DFT results

crystal & space group & case & method & result \\
\hline
Sc4PS2 & Cmcm & - & r2SCAN & formation energy -1.7 eV atom⁻¹ \\
BeN$_2$OSr$_3$ & No. 123 & - & PBEsol & formation energy -1.4 eV atom⁻¹ \\
A15 IrMo$_3$ & - & tantalum substituting for molybdenum, 8.33% Ta & PBEsol & D(E) averaged from about 0.4 eV below to about 0.4 eV above E$_F$ 1.056 states/eV per atom \\
Cd$_3$S$_2$Se & No. 146 & chlorine substituting for selenium (site 2 of 2), 1 in 4 & PBEsol & calculated width of the largest electronic gap close to E$_F$ 0.660 eV; calculated ε(lowest unoccupied) − ε(highest occupied) 0.000 eV \\